First-principles data

| crystal | space group | functional | remark | orientationally averaged effective hole mass (harmonic average) [m0] |
|---|---|---|---|---|
| monoclinic Br3ILa4Pt4 | Cm | rVV10 | doubtful | 0.784 |